Simulation summary

Calculations on rhenium nitride (Re3N) [P-6m2, no. 187] (no grain boundaries, completely diffuse surface scattering, orientation average) with r²SCAN + a Boltzmann size-effect model (remark: not checked against measurements; its bulk resistivity comes from a calculation that missed its lab check) yield a ρ(295 K) of a square wire, w = h = 5 nm of 33.0 micro-ohm cm, a ρ(295 K) of a square wire, w = h = 10 nm of 23.6 micro-ohm cm, a ρ(295 K) of a square wire, w = h = 20 nm of 18.9 micro-ohm cm and a ρ(295 K) of a square wire, w = h = 50 nm of 16.3 micro-ohm cm.
With RPBE + a Boltzmann size-effect model, we obtain for δ-tungsten carbide (no grain boundaries, completely diffuse surface scattering, orientation average) (remark: not checked against measurements; its bulk resistivity comes from a calculation that missed its lab check) a ρ(295 K) of a square wire, w = h = 5 nm of 67.8 micro-ohm cm, a ρ(295 K) of a square wire, w = h = 10 nm of 40.6 micro-ohm cm, a ρ(295 K) of a square wire, w = h = 20 nm of 26.7 micro-ohm cm and a ρ(295 K) of a square wire, w = h = 50 nm of 18.2 micro-ohm cm.
Calculations on D022 VNi3 (monocrystalline with (100) top facet, current flow along [010], zero surface specularity) with r²SCAN + a Boltzmann size-effect model (remark: not checked against measurements; its bulk resistivity comes from a calculation that missed its lab check) yield a ρ(295 K) of a square wire, w = h = 5 nm of 33.6 micro-ohm cm, a ρ(295 K) of a square wire, w = h = 10 nm of 24.2 micro-ohm cm and a ρ(295 K) of a square wire, w = h = 20 nm of 19.0 micro-ohm cm.
With r²SCAN + a Boltzmann size-effect model, we obtain for θ-copper dialuminide [I4/mcm, no. 140] (no grain boundaries, completely diffuse surface scattering, orientation average) (remark: not checked against measurements; its bulk resistivity comes from a calculation that missed its lab check) a ρ(295 K) of a square wire, w = h = 5 nm of 21.2 micro-ohm cm, a ρ(295 K) of a square wire, w = h = 10 nm of 13.3 micro-ohm cm, a ρ(295 K) of a square wire, w = h = 20 nm of 9.29 micro-ohm cm and a ρ(295 K) of a square wire, w = h = 50 nm of 6.88 micro-ohm cm.
With r²SCAN + a Boltzmann size-effect model, we obtain for CsCl-type MgRh (monocrystalline with (001) top facet, current flow along [100], zero surface specularity) (remark: not checked against measurements; its bulk resistivity comes from a calculation that missed its lab check) a ρ(295 K) of a square wire, w = h = 5 nm of 16.8 micro-ohm cm, a ρ(295 K) of a square wire, w = h = 10 nm of 10.6 micro-ohm cm and a ρ(295 K) of a square wire, w = h = 20 nm of 7.37 micro-ohm cm.
Calculations on calcium rhodium germanide (CaRh2Ge2) [I4/mmm, no. 139] (no grain boundaries, completely diffuse surface scattering, orientation average) with PBEsol + a Boltzmann size-effect model (remark: not checked against measurements; its bulk resistivity comes from a calculation that missed its lab check) yield a ρ(295 K) of a square wire, w = h = 5 nm of 51.6 micro-ohm cm, a ρ(295 K) of a square wire, w = h = 10 nm of 32.9 micro-ohm cm, a ρ(295 K) of a square wire, w = h = 20 nm of 23.3 micro-ohm cm and a ρ(295 K) of a square wire, w = h = 50 nm of 17.7 micro-ohm cm.
With r²SCAN + a Boltzmann size-effect model, we obtain for silver [Fm-3m, no. 225] (monocrystalline with (111) top facet, current flow along [10-1], zero surface specularity) (remark: not checked against measurements) a ρ(295 K) of a square wire, w = h = 5 nm of 13.7 micro-ohm cm, a ρ(295 K) of a square wire, w = h = 10 nm of 8.11 micro-ohm cm and a ρ(295 K) of a square wire, w = h = 20 nm of 5.13 micro-ohm cm.
With r²SCAN + a Boltzmann size-effect model, we obtain for B2 ScPd (monocrystalline with (001) top facet, current flow along [100], zero surface specularity) (remark: not checked against measurements; its bulk resistivity comes from a calculation that missed its lab check) a ρ(295 K) of a square wire, w = h = 5 nm of 19.3 micro-ohm cm, a ρ(295 K) of a square wire, w = h = 10 nm of 14.9 micro-ohm cm and a ρ(295 K) of a square wire, w = h = 20 nm of 12.6 micro-ohm cm.
With r²SCAN + a Boltzmann size-effect model, we obtain for L12 lanthanum tristannide [Pm-3m, no. 221] ((001) surface orientation, in-plane transport direction orthogonal to [100], no grain boundaries, purely diffuse surface scattering) (remark: not checked against measurements; its bulk resistivity comes from a calculation that missed its lab check; the lattice has imaginary phonons at 295 K in one or more functionals) a ρ(295 K) of a square wire, w = h = 5 nm of 47.0 micro-ohm cm, a ρ(295 K) of a square wire, w = h = 10 nm of 36.6 micro-ohm cm and a ρ(295 K) of a square wire, w = h = 20 nm of 31.4 micro-ohm cm.
With r²SCAN + a Boltzmann size-effect model, we obtain for lutetium osmium silicide (LuOs2Si2) [I4/mmm, no. 139] ((100) surface orientation, in-plane transport direction orthogonal to [010], no grain boundaries, purely diffuse surface scattering) (remark: not checked against measurements; its bulk resistivity comes from a calculation that missed its lab check) a ρ(295 K) of a square wire, w = h = 5 nm of 32.8 micro-ohm cm, a ρ(295 K) of a square wire, w = h = 10 nm of 24.7 micro-ohm cm and a ρ(295 K) of a square wire, w = h = 20 nm of 20.8 micro-ohm cm.
With r²SCAN + a Boltzmann size-effect model, we obtain for L11 PtCu [R-3m, no. 166] (monocrystalline with (11-20) top facet, current flow along [1-10-1], zero surface specularity) (remark: not checked against measurements; its bulk resistivity comes from a calculation that missed its lab check) a ρ(295 K) of a square wire, w = h = 5 nm of 35.6 micro-ohm cm, a ρ(295 K) of a square wire, w = h = 10 nm of 20.0 micro-ohm cm and a ρ(295 K) of a square wire, w = h = 20 nm of 12.1 micro-ohm cm.
Calculations on yttrium copper silicide (YCu2Si2) [I4/mmm, no. 139] (no grain boundaries, completely diffuse surface scattering, orientation average) with RPBE + a Boltzmann size-effect model (remark: not checked against measurements; its bulk resistivity comes from a calculation that missed its lab check) yield a ρ(295 K) of a square wire, w = h = 5 nm of 42.7 micro-ohm cm, a ρ(295 K) of a square wire, w = h = 10 nm of 26.7 micro-ohm cm, a ρ(295 K) of a square wire, w = h = 20 nm of 18.5 micro-ohm cm and a ρ(295 K) of a square wire, w = h = 50 nm of 13.6 micro-ohm cm.
Calculations on TaPd2 [Immm] ((010) top surface, current along [100], single crystal with fully diffuse surfaces) with r²SCAN + a Boltzmann size-effect model (remark: not checked against measurements; its bulk resistivity comes from a calculation that missed its lab check) yield a ρ(295 K) of a square wire, w = h = 5 nm of 26.9 micro-ohm cm, a ρ(295 K) of a square wire, w = h = 10 nm of 19.9 micro-ohm cm and a ρ(295 K) of a square wire, w = h = 20 nm of 16.3 micro-ohm cm.
Calculations on Al8Mo3 [C2/m] ((010) top surface, current along [100], single crystal with fully diffuse surfaces) with r²SCAN + a Boltzmann size-effect model (remark: not checked against measurements; its bulk resistivity comes from a calculation that missed its lab check; it has a gap in HSE06, so may be no metal) yield a ρ(295 K) of a square wire, w = h = 5 nm of 995 micro-ohm cm, a ρ(295 K) of a square wire, w = h = 10 nm of 619 micro-ohm cm and a ρ(295 K) of a square wire, w = h = 20 nm of 414 micro-ohm cm.
Calculations on AuCu3-type YIn3 [Pm-3m, no. 221] ((111) surface orientation, in-plane transport direction orthogonal to [10-1], no grain boundaries, purely diffuse surface scattering) with r²SCAN + a Boltzmann size-effect model (remark: not checked against measurements; its bulk resistivity comes from a calculation that missed its lab check) yield a ρ(295 K) of a square wire, w = h = 5 nm of 35.9 micro-ohm cm, a ρ(295 K) of a square wire, w = h = 10 nm of 24.4 micro-ohm cm and a ρ(295 K) of a square wire, w = h = 20 nm of 18.6 micro-ohm cm.
With RPBE + a Boltzmann size-effect model, we obtain for cubic Laves phase CuBe2 (no grain boundaries, completely diffuse surface scattering, orientation average) (remark: not checked against measurements; its bulk resistivity comes from a calculation that missed its lab check) a ρ(295 K) of a square wire, w = h = 5 nm of 31.1 micro-ohm cm, a ρ(295 K) of a square wire, w = h = 10 nm of 18.4 micro-ohm cm, a ρ(295 K) of a square wire, w = h = 20 nm of 11.9 micro-ohm cm and a ρ(295 K) of a square wire, w = h = 50 nm of 7.91 micro-ohm cm.